Simulation summary

PBEsol gives the (101) surface of Ti2Te [Pnma] a surface energy γ of 1.30 J/m2.
r2SCAN gives a (101)-oriented TiMoN$_2$ surface [Pmmn, no. 59] a surface energy γ of 2.46 J/m2.
r²SCAN+rVV10 predicts that the (111) surface of Tl3AgTe2 [P21/c] has a surface energy γ of 0.36 J/m2.
r2SCAN gives a (11$\bar{1}$)-oriented HfZr$_3$Mo$_8$O$_{32}$ surface [C2, no. 5] a surface energy γ of 0.74 J/m2.